Cu₃Au₃Nb₂Se₈ in R3m, temperature: 600, bands: hse06, carriers: holes, doping: 19 | strained cells' stresses (r2SCAN) | longitudinal elastic constant cl (input to AMSET) 61 GPa
SrZn₂Sb₂ in Pnma, temperature: 300, carriers: electrons, doping: 19 | strained cells' stresses (r2SCAN+rVV10) | longitudinal elastic constant cl (input to AMSET) 76 GPa
BiGeTe3 in R-3, temperature: 900, bands: hse06, carriers: holes, doping: 19 | strained cells' stresses (r2SCAN+rVV10) | longitudinal elastic constant cl (input to AMSET) 43 GPa
GeAsTe in Pnna, temperature: 900, bands: hse06, carriers: electrons, doping: 19 | strained cells' stresses (r2SCAN) | longitudinal elastic constant cl (input to AMSET) 27 GPa
In2S3 in R-3c | strained cells' stresses (r2SCAN) | longitudinal elastic constant cl (input to AMSET) 120 GPa
Sr₂MgBi₂ in Cmc2₁, temperature: 600, bands: hse06, carriers: holes, doping: 19 | strained cells' stresses (r2SCAN+rVV10) | longitudinal elastic constant cl (input to AMSET) 56 GPa
TiFeCoAl in F4̄3m, temperature: 300, bands: hse06, carriers: holes, doping: 19 | strained cells' stresses (r2SCAN) | longitudinal elastic constant cl (input to AMSET) 406 GPa
YPtSb (yttrium platinum antimonide) in F4̄3m, temperature: 300, bands: hse06, carriers: holes, doping: 19 | strained cells' stresses (r2SCAN) | longitudinal elastic constant cl (input to AMSET) 178 GPa
ordered RuIn₀.₅Ga₂Al₀.₅ in Pnnm, temperature: 600, bands: hse06, carriers: holes, doping: 19 | strained cells' stresses (r2SCAN) | longitudinal elastic constant cl (input to AMSET) 204 GPa
ordered NaIn₀.₅Al₀.₅Ge₂ in Cc, temperature: 900, bands: hse06, carriers: electrons, doping: 19 | strained cells' stresses (r2SCAN+rVV10) | longitudinal elastic constant cl (input to AMSET) 96 GPa
Cu2HgSiTe4 in I-42m, temperature: 600, bands: hse06, carriers: holes, doping: 19 | strained cells' stresses (r2SCAN+rVV10) | longitudinal elastic constant cl (input to AMSET) 89 GPa
GaSbO₄ (gallium antimonate) in I4₁md, temperature: 300, bands: hse06, carriers: electrons, doping: 19 | strained cells' stresses (r2SCAN) | longitudinal elastic constant cl (input to AMSET) 362 GPa
AgAuSiSe₃ in Cc, temperature: 600, bands: hse06, carriers: electrons, doping: 19 | strained cells' stresses (r2SCAN+rVV10) | longitudinal elastic constant cl (input to AMSET) 52 GPa
LiCuAs₂ in Pna2₁, temperature: 900, bands: hse06, carriers: electrons, doping: 19 | strained cells' stresses (r2SCAN) | longitudinal elastic constant cl (input to AMSET) 127 GPa
paracostibite (cobalt antimony sulfide), temperature: 900, carriers: electrons, doping: 19 | r²SCAN | longitudinal elastic constant cl (input to AMSET) 243 GPa
CdTe₂ in Pbca, temperature: 600, bands: hse06, carriers: holes, doping: 19 | strained cells' stresses (r2SCAN+rVV10) | longitudinal elastic constant cl (input to AMSET) 62 GPa
AgScSe₂ in Fd3̄m, temperature: 300, bands: hse06, carriers: holes, doping: 19 | strained cells' stresses (r2SCAN) | longitudinal elastic constant cl (input to AMSET) 102 GPa
ordered Ga₁.₅Al₀.₅O₃ in Cm, temperature: 300, carriers: electrons, doping: 19 | r²SCAN | longitudinal elastic constant cl (input to AMSET) 303 GPa
AuAlSnTe₄ in I4̄, temperature: 600, bands: hse06, carriers: holes, doping: 19 | strained cells' stresses (r2SCAN) | longitudinal elastic constant cl (input to AMSET) 52 GPa
Cu₂GeO₃ in Cmc2₁, temperature: 600, bands: hse06, carriers: holes, doping: 19 | strained cells' stresses (r2SCAN+U) | longitudinal elastic constant cl (input to AMSET) 64 GPa
ordered Mg₀.₂₅Hg₀.₇₅As₄ in P1, temperature: 600, bands: hse06, carriers: holes, doping: 19 | strained cells' stresses (r2SCAN) | longitudinal elastic constant cl (input to AMSET) 61 GPa
NaGaBiSb₃ in Pnma, temperature: 600, bands: hse06, carriers: electrons, doping: 19 | strained cells' stresses (r2SCAN+rVV10) | longitudinal elastic constant cl (input to AMSET) 47 GPa
ordered BeGe₀.₅Si₀.₅N₂ in I4̄, temperature: 300, bands: hse06, carriers: holes, doping: 19 | strained cells' stresses (r2SCAN) | longitudinal elastic constant cl (input to AMSET) 450 GPa
Ba₂AuBi in Fm3̄m, temperature: 300, bands: hse06, carriers: holes, doping: 19 | strained cells' stresses (r2SCAN+rVV10) | longitudinal elastic constant cl (input to AMSET) 58 GPa